Simulation summary

* α-quartz SiO2 in P3221, B on Si's site next to Hf on Si's site: r²SCAN (remark: the host may rearrange around B_Si–Hf_Si(+1)) pair binding energy for B(Si)⁺¹ + Hf(Si)⁰ → (B(Si)-Hf(Si))⁺¹ (positive = bound) 0.36 eV
* 4H-SiC, B at the C position complexed with interstitial C: HSE (remark: B_C–C_i(+3) has rearranged away from the named sites) pair binding energy for B(C)⁺¹ + Cᵢ⁺² → (B(C)-Cᵢ)⁺³ (positive = bound) 5.29 eV
* alpha-Al₂O₃ in R-3c, rhombohedral, Si at the Al position complexed with Ti at the Al position: r²SCAN pair binding energy for Si(Al)⁺¹ + Ti(Al)⁺¹ → (Si(Al)-Ti(Al))⁺² (positive = bound) -0.35 eV, pair binding energy for Si(Al)⁺¹ + Ti(Al)⁰ → (Si(Al)-Ti(Al))⁺¹ (positive = bound) 0.13 eV, pair binding energy for Si(Al)⁺¹ + Ti(Al)⁻¹ → (Si(Al)-Ti(Al))⁰ (positive = bound) 0.57 eV, pair binding energy for Si(Al)⁰ + Ti(Al)⁻¹ → (Si(Al)-Ti(Al))⁻¹ (positive = bound) 1.11 eV, pair binding energy for Si(Al)⁻¹ + Ti(Al)⁻¹ → (Si(Al)-Ti(Al))⁻² (positive = bound) 0.31 eV
* monoclinic InGaZnO₄ in P2/m, monoclinic, W at the In position complexed with a Zn vacancy defect, ordered alloy phase: HSE (remark: the host may rearrange around v_Zn(0)) pair binding energy for neutral pair from neutral constituents (positive = bound) 4.92 eV
* diamond cubic Si in Fd-3m, cubic, substitutional C impurity complexed with an interstitial Cr atom: r²SCAN pair binding energy for C(Si)⁰ + Crᵢ⁺¹ → (C(Si)-Crᵢ)⁺¹ (positive = bound) -0.17 eV, pair binding energy for C(Si)⁰ + Crᵢ⁰ → (C(Si)-Crᵢ)⁰ (positive = bound) 0.28 eV
* cubic MgO in Fm-3m, cubic, F at the O position complexed with N at the O position: HSE pair binding energy for EF at midgap (positive = bound) 0.54 eV, pair binding energy for EF at the CBM (positive = bound) 0.54 eV, pair binding energy for neutral pair from neutral constituents (positive = bound) 4.63 eV
* monoclinic ZrO₂ in P2₁/c, monoclinic, Al at the Zr position complexed with Mg at the Zr position: HSE (remark: the host may rearrange around Al_Zr–Mg_Zr(0)) pair binding energy for Al(Zr)⁰ + Mg(Zr)⁰ → (Al(Zr)-Mg(Zr))⁰ (positive = bound) 1.18 eV
* wurtzite ZnO in P6₃mc, hexagonal, Si at the Zn position complexed with an interstitial H atom: r²SCAN pair binding energy for Si(Zn)⁺² + Hᵢ⁺¹ → (Si(Zn)-Hᵢ)⁺³ (positive = bound) -0.87 eV
* wurtzite AlN in P6₃mc, hexagonal, Si at the Al position complexed with Zn at the Al position: r²SCAN pair binding energy for Si(Al)⁺¹ + Zn(Al)⁰ → (Si(Al)-Zn(Al))⁺¹ (positive = bound) 0.19 eV, pair binding energy for Si(Al)⁺¹ + Zn(Al)⁻¹ → (Si(Al)-Zn(Al))⁰ (positive = bound) 0.65 eV
* monoclinic HfO₂, S at the O position complexed with a Hf vacancy defect: r²SCAN (remark: S_O–v_Hf can rearrange into a lower defect; the host may rearrange around v_Hf(-2)) pair binding energy for S(O)⁰ + Vac(Hf)⁻² → (S(O)-Vac(Hf))⁻² (positive = bound) 4.75 eV
* β-Ga₂O₃, Ge at the Ga position complexed with Zn at the Ga position: HSE pair binding energy for Fermi level at the host's own trapped hole's level (positive = bound) -0.14 eV, pair binding energy for EF at midgap (positive = bound) 0.51 eV, pair binding energy for EF at the CBM (positive = bound) 0.51 eV, pair binding energy for neutral pair from neutral constituents (positive = bound) 3.72 eV
* zincblende Si₀.₅Ge₀.₅, Sn at the Ge position complexed with an interstitial H atom, ordered alloy phase: r²SCAN (remark: Sn_Ge(0) can rearrange into a lower defect) pair binding energy for Sn(Ge)⁰ + Hᵢ⁻¹ → (Sn(Ge)-Hᵢ)⁻¹ (positive = bound) 0.10 eV
* diamond-cubic Ge in Fd-3m, Ga on Ge's site next to interstitial H: r²SCAN pair binding energy for Ga(Ge)⁻¹ + Hᵢ⁺¹ → (Ga(Ge)-Hᵢ)⁰ (positive = bound) 0.66 eV
* cubic BN in F-43m, cubic, C at the B position complexed with a N vacancy defect: PBE0 (remark: C_B–v_N can rearrange into a lower defect; v_N can rearrange into a lower defect) pair binding energy for C(B)⁺¹ + Vac(N)⁺¹ → (C(B)-Vac(N))⁺² (positive = bound) -0.09 eV, pair binding energy for C(B)⁺¹ + Vac(N)⁰ → (C(B)-Vac(N))⁺¹ (positive = bound) 2.02 eV, pair binding energy for C(B)⁺¹ + Vac(N)⁻¹ → (C(B)-Vac(N))⁰ (positive = bound) 2.97 eV
* zinc-blende GaAs in F-43m, O on As's site next to Te on As's site: r²SCAN pair binding energy for O(As)⁺¹ + Te(As)⁺¹ → (O(As)-Te(As))⁺² (positive = bound) -0.13 eV
* hexagonal GeO₂, Ge vacancy defect complexed with an interstitial H atom: r²SCAN (remark: v_Ge–H_i can rearrange into a lower defect; v_Ge can rearrange into a lower defect) pair binding energy for Vac(Ge)⁻¹ + Hᵢ⁺¹ → (Vac(Ge)-Hᵢ)⁰ (positive = bound) 2.86 eV, pair binding energy for Vac(Ge)⁻² + Hᵢ⁺¹ → (Vac(Ge)-Hᵢ)⁻¹ (positive = bound) 3.15 eV